DFT results

the gas-phase dissociation AlMe3(NCMe) → AlMe3 + MeCN, NCMe: acetonitrile by B2GP-PLYP-D3(BJ)//ωB97X-D3(BJ) (remark: not checked against measurements) -> bond dissociation energy at 0 K 0.74 eV
Si-site Al at the symmetric tilt grain boundary with (112) boundary plane and [1-10] tilt axis in C11b WSi2, solute concentration at the boundary of 1 atom/0.82 nm² by RPBE (remark: not checked against measurements) -> Rice-Wang change in the work of separation per solute atom (negative if embrittling) (solute at its most stable site on either fracture surface) 0.33 eV
TS2 structure for aqueous-phase Ge–Si scission of Ge(OH)3-SiH3 (a molecular model of SiGe) by the HF2⁻ anion, 3 further explicit waters, etchant at 1 mol/L, associative path; at this point: Ge-Si breaks by B3LYP-D4/C-PCM -> Ge-Si distance (bond to the leaving group) 3.662 Å, magnitude of the imaginary frequency 60 cm-1
an O vacancy in amorphous In-Zn oxide (In:Zn = 5:1), 174-atom sample no. 6 by r2SCAN meta-GGA (remark: a learned potential made the glass; not checked against measurements) -> mean energy over all O sites, relative to the most stable form found (charge +2, each only locally relaxed) 1.27 eV, standard deviation of the energy over all O sites (charge +2, each only locally relaxed) 0.55 eV